According to HSE06 (relaxed in HSE06), a substitutional fluorine impurity (F_O) in amorphous In-Ga-Zn-O of composition In:Ga:Zn = 1:1:4 (O site with Ga–O = 1.82 Å and Zn–O = 1.90, 1.94 Å before defect formation, E_F = E_CBM, chemical potentials from ½F₂ and ½O₂) (remark: a learned potential made the glass; not checked against measurements; one site in one model) has a formation energy of the defect in the +1 charge state of -0.38 eV and a formation energy of the defect in the -1 charge state of 0.32 eV.
According to rev-vdW-DF2, SiCl adsorbed on Si-precovered Mo(110) with 14.3 Si atoms per nm² (slab cell with a surface area of 1.12 nm²) (remark: this method missed its lab check on clean surfaces) has a formation energy E_f with respect to gaseous SiH₄, HCl and H₂ of -1.19 eV.
At the RPBE//rev-vdW-DF2 level, CH₃C* on Rh(211) (remark: the same calculation in rev-vdW-DF2 missed its lab check) shows a ΔE_form (ref. CH₄(g) and H₂(g)) of 1.58 eV.
According to rev-vdW-DF2, SiFN(CH₃)₂ on Si-terminated tetragonal WSi₂(112) (remark: this method missed its lab check) has a formation energy w.r.t. CH₄(g), NH₃(g), SiH₄(g), HF(g) and H₂(g) of -0.76 eV.
At the DD-PBE0 level, the N_O defect in amorphous InGaZnO₄ with a low mass density of 4.75 g cm⁻³ (relative to half a molecule each of N₂ and O₂, electron chemical potential at the CBM, O site with original nearest neighbours Ga at 1.83, 1.85 Å and Zn at 1.90 Å) (remark: a learned potential made the glass; not checked against measurements, and a related check on crystals missed; a single hole may be bound too weakly; one site in one model) shows a formation energy of the defect in the 0 charge state of 4.74 eV.
At the rev-vdW-DF2 level, surface-bound SiH₂ on silicon-terminated TaSi₂(101̄2) (remark: this method missed its lab check) shows a ΔE_form (ref. SiH₄(g) and H₂(g)) of -0.85 eV.
At the optB88-vdW//rev-vdW-DF2 level, AlBrI adsorbed on Al-terminated γ-TiAl(110) (remark: the same calculation in rev-vdW-DF2 missed its lab check) shows a formation energy (reference phases: Al(s), HBr(g), HI(g), H₂(g)) of -3.79 eV.
At the RPBE//rev-vdW-DF2 level, Al(dmap)(CH3) adsorbed on Al-terminated θ-CuAl2(001) precovered with 10.9 O per nm² (1.83 nm² cell, dmap: 1-dimethylamino-2-propoxide) (remark: the same calculation in rev-vdW-DF2 missed its lab check on clean surfaces; the surface itself rearranges; the layer rearranges into a lower form than its reference) shows an E_form (ref. Al(s), CH₄(g), H₂O(g), NH₃(g), H₂(g)) of 4.09 eV.